r²SCAN+rVV10 gives KLuGeS3 [P21/m] a ⟨V_Bader⟩(K) of 21.3 Å3, a ⟨V_Bader⟩(Lu) of 13.5 Å3, a ⟨V_Bader⟩(Ge) of 17.5 Å3 and a ⟨V_Bader⟩(S) of 31.8 Å3.
DFT-r2SCAN predicts that ordered Ba₀.₅Sr₀.₅MgSn [P-3m1] has a ⟨V_Bader⟩(Ba) of 31.7 Å3, a ⟨V_Bader⟩(Sr) of 21.1 Å3, a ⟨V_Bader⟩(Mg) of 10.9 Å3 and a ⟨V_Bader⟩(Sn) of 59.2 Å3.
DFT-r2SCAN predicts that Rh₂CeAs₂ [P4/nmm] has a ⟨V_Bader⟩(Ce) of 20.0 Å3, a ⟨V_Bader⟩(Rh) of 18.1 Å3 and a ⟨V_Bader⟩(As) of 17.5 Å3.
DFT-r2SCAN gives GaYLaSi [Amm2] a ⟨V_Bader⟩(La) of 25.0 Å3, a ⟨V_Bader⟩(Y) of 18.7 Å3, a ⟨V_Bader⟩(Ga) of 26.3 Å3 and a ⟨V_Bader⟩(Si) of 30.0 Å3.
DFT-r2SCAN predicts that Cu₂PdY₃ [P4/mmm] has a ⟨V_Bader⟩(Y) of 16.3 Å3, a ⟨V_Bader⟩(Pd) of 27.5 Å3 and a ⟨V_Bader⟩(Cu) of 24.8 Å3.
r²SCAN+rVV10 gives CuNb2Se4 [P3m1] a ⟨V_Bader⟩(Cu) of 14.0 Å3, a ⟨V_Bader⟩(Nb) of 14.3 Å3 and a ⟨V_Bader⟩(Se) of 24.8 Å3.
DFT-r2SCAN predicts that CdCuSm [P-62m] has a ⟨V_Bader⟩(Sm) of 20.2 Å3, a ⟨V_Bader⟩(Cu) of 20.3 Å3 and a ⟨V_Bader⟩(Cd) of 23.8 Å3.
DFT-r2SCAN predicts that AcLiAsH [P4/nmm] has a ⟨V_Bader⟩(Li) of 3.6 Å3, a ⟨V_Bader⟩(Ac) of 25.2 Å3, a ⟨V_Bader⟩(As) of 38.9 Å3 and a ⟨V_Bader⟩(H) of 9.8 Å3.
r²SCAN+U predicts that CeFr₂F₆ [P-3m1] has a ⟨V_Bader⟩(Fr) of 38.9 Å3, a ⟨V_Bader⟩(Ce) of 15.7 Å3 and a ⟨V_Bader⟩(F) of 17.3 Å3.
DFT-r2SCAN gives TaTiBi₃O₉ [P2₁] a ⟨V_Bader⟩(Bi) of 17.8 Å3, a ⟨V_Bader⟩(Ti) of 7.1 Å3, a ⟨V_Bader⟩(Ta) of 9.2 Å3 and a ⟨V_Bader⟩(O) of 12.9 Å3.
DFT-r2SCAN gives CaMg2Al9 [R-3m] a ⟨V_Bader⟩(Ca) of 14.4 Å3, a ⟨V_Bader⟩(Mg) of 7.4 Å3 and a ⟨V_Bader⟩(Al) of 22.1 Å3.
r²SCAN+rVV10 predicts that UHBr₂ [P6₃/mmc] has a ⟨V_Bader⟩(U) of 20.4 Å3, a ⟨V_Bader⟩(H) of 7.4 Å3 and a ⟨V_Bader⟩(Br) of 34.0 Å3.
r²SCAN+U gives CrYSbO₆ [P-31c] a ⟨V_Bader⟩(Y) of 12.8 Å3, a ⟨V_Bader⟩(Cr) of 6.7 Å3, a ⟨V_Bader⟩(Sb) of 8.9 Å3 and a ⟨V_Bader⟩(O) of 13.6 Å3.
DFT-r2SCAN gives dysprosium tungstate (Dy₂W₃O₁₂) [C2/c] a ⟨V_Bader⟩(Dy) of 13.1 Å3, a ⟨V_Bader⟩(W) of 9.8 Å3 and a ⟨V_Bader⟩(O) of 14.2 Å3.
DFT-r2SCAN predicts that InIrMg [Pmmm] has a ⟨V_Bader⟩(Mg) of 7.0 Å3, a ⟨V_Bader⟩(Ir) of 31.6 Å3 and a ⟨V_Bader⟩(In) of 22.7 Å3.
r²SCAN+rVV10 predicts that C₆H₆N₂O₂ [P2₁/c] has a ⟨V_Bader⟩(C) of 8.5 Å3, a ⟨V_Bader⟩(H) of 4.0 Å3, a ⟨V_Bader⟩(O) of 17.5 Å3 and a ⟨V_Bader⟩(N) of 14.4 Å3.
DFT-r2SCAN gives Ca₂LiSiN₃ [P2₁/c] a ⟨V_Bader⟩(Li) of 3.3 Å3, a ⟨V_Bader⟩(Ca) of 12.7 Å3, a ⟨V_Bader⟩(Si) of 3.6 Å3 and a ⟨V_Bader⟩(N) of 18.7 Å3.
r²SCAN+rVV10 gives PbH₂F₁₄As₂ [P-1] a ⟨V_Bader⟩(Pb) of 20.3 Å3, a ⟨V_Bader⟩(As) of 5.1 Å3, a ⟨V_Bader⟩(H) of 1.0 Å3 and a ⟨V_Bader⟩(F) of 14.6 Å3.
DFT-r2SCAN predicts that Fe₄TaHf [F-43m] has a ⟨V_Bader⟩(Hf) of 13.4 Å3, a ⟨V_Bader⟩(Ta) of 16.4 Å3 and a ⟨V_Bader⟩(Fe) of 13.4 Å3.
DFT-r2SCAN gives Au₁₂PtMg₆ [R-3] a ⟨V_Bader⟩(Mg) of 5.6 Å3, a ⟨V_Bader⟩(Pt) of 23.4 Å3 and a ⟨V_Bader⟩(Au) of 23.4 Å3.
r²SCAN+rVV10 predicts that In₂TlRbBr₄ [P2/m] has a ⟨V_Bader⟩(Rb) of 28.4 Å3, a ⟨V_Bader⟩(Tl) of 33.8 Å3, a ⟨V_Bader⟩(In) of 32.2 Å3 and a ⟨V_Bader⟩(Br) of 41.6 Å3.
DFT-r2SCAN predicts that Ti2RhAu [P4/mmm] has a ⟨V_Bader⟩(Ti) of 10.4 Å3, a ⟨V_Bader⟩(Rh) of 20.2 Å3 and a ⟨V_Bader⟩(Au) of 22.4 Å3.
r²SCAN+rVV10 gives LiUO₂(AsO₄)·4H₂O [P4/n] a ⟨V_Bader⟩(Li) of 3.1 Å3, a ⟨V_Bader⟩(U) of 15.1 Å3, a ⟨V_Bader⟩(H) of 1.8 Å3, a ⟨V_Bader⟩(As) of 7.8 Å3 and a ⟨V_Bader⟩(O) of 18.1 Å3.
DFT-r2SCAN predicts that CaY5 [Cm] has a ⟨V_Bader⟩(Ca) of 18.7 Å3 and a ⟨V_Bader⟩(Y) of 37.2 Å3.
r²SCAN+rVV10 predicts that UBa₂Rb₃Te₆ [C2/m] has a ⟨V_Bader⟩(Rb) of 31.2 Å3, a ⟨V_Bader⟩(Ba) of 29.7 Å3, a ⟨V_Bader⟩(U) of 22.4 Å3 and a ⟨V_Bader⟩(Te) of 55.4 Å3.
DFT-r2SCAN gives MgSr₂F₆ [I4/mmm] a ⟨V_Bader⟩(Sr) of 16.8 Å3, a ⟨V_Bader⟩(Mg) of 4.2 Å3 and a ⟨V_Bader⟩(F) of 13.6 Å3.
DFT-r2SCAN predicts that La2Pt3AgGa4 [P-4m2] has a ⟨V_Bader⟩(La) of 21.6 Å3, a ⟨V_Bader⟩(Pt) of 25.4 Å3, a ⟨V_Bader⟩(Ag) of 19.9 Å3 and a ⟨V_Bader⟩(Ga) of 14.9 Å3.
r²SCAN+rVV10 gives C8H8F6N2O4S2 [Cc] a ⟨V_Bader⟩(C) of 8.0 Å3, a ⟨V_Bader⟩(H) of 6.0 Å3, a ⟨V_Bader⟩(O) of 17.6 Å3, a ⟨V_Bader⟩(N) of 11.1 Å3, a ⟨V_Bader⟩(S) of 6.6 Å3 and a ⟨V_Bader⟩(F) of 15.2 Å3.
DFT-r2SCAN predicts that Zn₂Rh₂Sr [I4/mmm] has a ⟨V_Bader⟩(Sr) of 18.1 Å3, a ⟨V_Bader⟩(Rh) of 22.3 Å3 and a ⟨V_Bader⟩(Zn) of 15.9 Å3.
r²SCAN+rVV10 predicts that Cs2Hg2GeBr4 [I4/mmm] has a ⟨V_Bader⟩(Cs) of 35.7 Å3, a ⟨V_Bader⟩(Hg) of 31.9 Å3, a ⟨V_Bader⟩(Ge) of 17.6 Å3 and a ⟨V_Bader⟩(Br) of 35.9 Å3.
r²SCAN+rVV10 predicts that C18H14CuN8O8S2 [P-1] has a ⟨V_Bader⟩(Cu) of 9.9 Å3, a ⟨V_Bader⟩(C) of 8.1 Å3, a ⟨V_Bader⟩(O) of 16.3 Å3, a ⟨V_Bader⟩(N) of 14.7 Å3, a ⟨V_Bader⟩(H) of 3.9 Å3 and a ⟨V_Bader⟩(S) of 25.4 Å3.
DFT-r2SCAN gives LaMoFe11 [Imm2] a ⟨V_Bader⟩(La) of 19.6 Å3, a ⟨V_Bader⟩(Mo) of 15.9 Å3 and a ⟨V_Bader⟩(Fe) of 13.2 Å3.